First-principles data

tetragonal NaPb₄S₅ (sodium lead sulfide) [No. 87]; r2SCAN with the coupling to phonons; Sommerfeld constant γ from r2SCAN 12.30 mJ/(mol K²)
YMgPb [I4/mmm]; r2SCAN with the coupling to phonons; Sommerfeld constant γ from r2SCAN 2.60 mJ/(mol K²)
cubic titanium trialuminide; r2SCAN with the coupling to phonons; Sommerfeld constant γ from r2SCAN 6.54 mJ/(mol K²)
tetragonal Mg₂IrH₃ (magnesium iridium hydride) [No. 123]; r2SCAN with the coupling to phonons; Sommerfeld constant γ from r2SCAN 1.50 mJ/(mol K²)